Simulation summary

rhombohedral Ir2Na3O6 (space group R-3) by HSE06 → calculated bandgap 0.93 eV
monoclinic Ir2CoTe6 (space group C2/m) by HSE06 → calculated bandgap 0.00 eV
tetragonal TiPdO4 (space group I4_1md) by HSE06 → calculated bandgap 2.16 eV
K3Y3PuS8 (space group R-3m) by HSE06 → calculated bandgap 2.03 eV